Simulation summary

Within DFT-LDA, Mg₄RhNi (I422) (remark: doubtful) is found to have a N(E) within ~0.2 eV of EF of 0.478 states/eV per atom. The (101̄0) surface of palladium(II,IV) fluoride (P321) (10.9 Å slab) was studied in r²SCAN+SOC, where its N(E) within ~0.2 eV of EF equals 0.475 states/eV per atom.